DFT results

GeSi4C [Cm, #8]
functional: PBEsol
cell volume per atom: 17 Å3/atom

Nb3WO8 [Pm-3m, #221], +2.4% [111] uniaxial strain
functional: PBEsol+DMFT
largest long-lived d-shell local moment in the paramagnetic state: 1.437 μ_B
highest instantaneous on-site magnetic moment of the d electrons: 1.889 μ_B
mass enhancement m*/m: 3.324

Lu4Te3S3 [Pm, #6]
functional: PBEsol
cell volume per atom: 28 Å3/atom

ZrMoN2 [P-6m2, #187]
functional: PBEsol
remark: without LO-TO splitting
highest optical phonon frequency at Γ: 542 cm^-1